formula; system; method; remark; relative energy with respect to the wurtzite phase [meV per formula unit]
AlN:Ca,V (16.7 and 8.33 cat%, respectively), layered hexagonal structure with the layers fixed flat; stress-free, Al36Ca8V4N48 SQS supercell, one configuration; HSE06 on r2SCAN+rVV10 geometries; not checked against measurements; 238.5
(Ti, C)-codoped Al0.67Sc0.33N in the layered hexagonal structure (buckling fixed at zero, 4.17% cation and 4.17% anion substitution, respectively); stress-free, Al30Sc16Ti2C2N46 SQS supercell, one configuration; r2SCAN+rVV10; not checked against measurements; 68.3
GaN, layered hexagonal, buckling suppressed by constraint, Lu dopant on 41.7% of cation sites; stress-free, Ga28Lu20N48 SQS supercell, one configuration; r2SCAN meta-GGA; not checked against measurements; 186.2
ZnO, layered hexagonal, buckling suppressed by constraint, Mg dopant on 66.7% of cation sites; stress-free, Mg32Zn16O48 SQS supercell, one configuration; HSE06 on r2SCAN+rVV10 geometries; not checked against measurements; -7.6
zinc blende AlN with Sc on 33.3% of the cation sites; stress-free, one quasi-random Al32Sc16N48 cell; r2SCAN meta-GGA; not checked against measurements; 102.1
cubic zinc-blende GaN with 12.5% of the cations substituted by Sr and 12.5% by Ti; stress-free, Ga36Sr6Ti6N48 SQS supercell, one configuration; r2SCAN+rVV10; "not checked against measurements; sensitive to the k-mesh or electronic state"; 24.3
cubic zinc-blende GaN with 8.33% of the cations substituted by Mg and 8.33% by Hf; stress-free, Ga40Mg4Hf4N48 SQS supercell, one configuration; r2SCAN+rVV10; not checked against measurements; 17.7
sphalerite-type GaN with Hf occupying 18.8% of the cation sublattice and compensating vacancies occupying 6.25% of it; stress-free, Ga36Hf9N48 SQS supercell, one configuration; DFT-LDA; not checked against measurements; 44.1
cubic zinc-blende AlN with 12.5% of the cations substituted by Ca and 12.5% by Si; stress-free, Al36Ca6Si6N48 SQS supercell, one configuration; r2SCAN meta-GGA; not checked against measurements; 28.8
Ca-doped zincblende Al0.75Sc0.25N (18.8% cation substitution) with charge-compensating vacancies on 6.25% of the N sites; stress-free, Al27Sc12Ca9N45 SQS supercell, one configuration; HSE06 on r2SCAN+rVV10 geometries; not checked against measurements; 107.2
Ga0.75Sc0.25N, layered hexagonal, buckling suppressed by constraint, Y dopant on 8.33% of cation sites; stress-free, Ga32Sc12Y4N48 SQS supercell, one configuration; HSE06 on r2SCAN+rVV10 geometries; not checked against measurements; 226.1
cubic zinc-blende AlN with 4.17% of the cations substituted by Mg and 4.17% by Zr; stress-free, Al44Mg2Zr2N48 SQS supercell, one configuration; DFT-LDA; not checked against measurements; 63.1
Al0.67Sc0.33N, layered hexagonal, buckling suppressed by constraint, Ga dopant on 50% of cation sites; stress-free, Ga24Sc16Al8N48 SQS supercell, one configuration; r2SCAN meta-GGA; not checked against measurements; 193.8
zinc blende Al0.83Sc0.17N with Ga on 33.3% of the cation sites; stress-free, one quasi-random Al24Ga16Sc8N48 cell; DFT-LDA; not checked against measurements; 52.3
Ga0.75Sc0.25N, layered hexagonal, buckling suppressed by constraint, Al dopant on 8.33% of cation sites; stress-free, Ga32Sc12Al4N48 SQS supercell, one configuration; GGA-PBEsol; not checked against measurements; 231.8
layered hexagonal (held flat) Al0.67Sc0.33N with Mg on 2.08% of the cation sites and O on 2.08% of the anion sites; stress-free, one quasi-random Al31Sc16MgN47O cell; r2SCAN meta-GGA; not checked against measurements; 81.3
rocksalt-structured AlN with 16.7% of its cation sites taken by Ca and 16.7% by Si; stress-free, Al32Ca8Si8N48 SQS supercell, one configuration; GGA-PBEsol; the same calculation in r2SCAN+rVV10 missed its lab check; 328.7
rock salt AlN with Er on 4.17% of the cation sites; stress-free, one quasi-random Al46Er2N48 cell; HSE06 on r2SCAN+rVV10 geometries; the same calculation in r2SCAN+rVV10 missed its lab check; 321.6
Al0.67Sc0.33N, layered hexagonal, buckling suppressed by constraint, Gd dopant on 4.17% of cation sites; stress-free, Al30Sc16Gd2N48 SQS supercell, one configuration; r2SCAN meta-GGA; not checked against measurements; 106.7
layered hexagonal (held flat) AlN with Ca on 4.17% of the cation sites and Ta on 2.08% of the cation sites; stress-free, one quasi-random Al45Ca2TaN48 cell; r2SCAN+rVV10; not checked against measurements; 199.6
layered hexagonal (held flat) GaN with In on 8.33% of the cation sites; stress-free, one quasi-random Ga44In4N48 cell; DFT-LDA; not checked against measurements; 471.0
Zn0.67Mg0.33O, layered hexagonal, buckling suppressed by constraint, Be dopant on 8.33% of cation sites; stress-free, Zn28Mg16Be4O48 SQS supercell, one configuration; HSE06 on r2SCAN+rVV10 geometries; not checked against measurements; 92.5
zinc blende GaN with Mg on 16.7% of the cation sites and Ti on 16.7% of the cation sites; stress-free, one quasi-random Ga32Mg8Ti8N48 cell; r2SCAN meta-GGA; not checked against measurements; 16.3
zinc blende GaN with Zn on 4.17% of the cation sites and Zr on 4.17% of the cation sites; stress-free, one quasi-random Ga44Zn2Zr2N48 cell; HSE06 on r2SCAN+rVV10 geometries; not checked against measurements; 31.2
zinc blende Ga0.75Sc0.25N with Lu on 8.33% of the cation sites; stress-free, one quasi-random Ga32Sc12Lu4N48 cell; HSE06 on r2SCAN+rVV10 geometries; not checked against measurements; 72.8
rock salt Al0.67Sc0.33N with P on 8.33% of the anion sites; stress-free, Al32Sc16P4N44 SQS supercell, one configuration; r2SCAN+rVV10; this method missed its lab check; 218.5
ZB AlN containing 33.3% gadolinium (cation basis); stress-free, Al32Gd16N48 SQS supercell, one configuration; GGA-PBEsol; not checked against measurements; 81.7
cubic zinc-blende GaN with 12.5% of the cations substituted by Zn and 12.5% by Si; stress-free, Ga36Zn6Si6N48 SQS supercell, one configuration; HSE06 on r2SCAN+rVV10 geometries; not checked against measurements; -23.3
cubic zinc-blende GaN with 8.33% of the cations substituted by Sr and 8.33% by Zr; stress-free, Ga40Sr4Zr4N48 SQS supercell, one configuration; GGA-PBEsol; not checked against measurements; 26.6
rock salt-type Al0.75Sc0.25N:Gd (2.08% of cations); stress-free, Al35Sc12GdN48 SQS supercell, one configuration; r2SCAN meta-GGA; the same calculation in r2SCAN+rVV10 missed its lab check; 227.8
ZB AlN containing 16.7% gallium (cation basis); stress-free, Al40Ga8N48 SQS supercell, one configuration; r2SCAN meta-GGA; not checked against measurements; 38.6
zinc blende GaN with Ca on 16.7% of the cation sites and Ge on 16.7% of the cation sites; stress-free, one quasi-random Ga32Ca8Ge8N48 cell; DFT-LDA; not checked against measurements; 27.0